Computed values

| Formula | Space group | Functional | Energy of mixing from SiO2 and GeO2 in the P212121 structure [meV/atom] |
|---|---|---|---|
| ordered Si0.25Ge0.75O2 | P2_12_12 | HSE06 | 7.486 |